Compound	Space group	System	Theory	Defect formation energy [eV]
Cu₃GaS₄	I4̄2m	neutral Cu-site vacancy, at the Cu-rich extreme	r²SCAN	1.87
uranium nitride	Fm3̄m	neutral N-site vacancy, at the N-rich extreme	PBEsol	4.44
BaAg₂SnS₄	I222	neutral S-site vacancy, at the S-rich extreme	r²SCAN	1.67
Cs₂NbF₆	P3̄m1	neutral Nb-site vacancy, at the Nb-rich extreme	r²SCAN	4.13
Y₂Co₂Al	Immm	neutral Y-site vacancy, at the Y-rich extreme	r²SCAN	2.48
ZnGa₂Ge₃Te₂	C2	neutral Te-site vacancy, at the Te-rich extreme	r²SCAN	2.65
MgMo₃S₄	P1̄	neutral S-site vacancy, at the S-rich extreme	r²SCAN	3.43
BaSr₂Sn₃O₉	C2	neutral O-site vacancy, at the O-rich extreme	r²SCAN	4.49